Compound & System & Method & Remark & W–V pair migration energy along [2$\bar{1}$$\bar{1}$0] (Ru sites) [eV] & W–V pair migration energy along [01$\bar{1}$0] (Ru sites) [eV] \\
\hline
W diffusion along the coincidence interface of Ru(0001) with N-terminated TiN(111) & matched at 16:13 surface cells, rotated by 13.9°, TiN strained by 0.3% and 0.3% & RPBE & the same calculation in r2SCAN missed its lab check; an idealized interface & 2.58 & 2.58 \\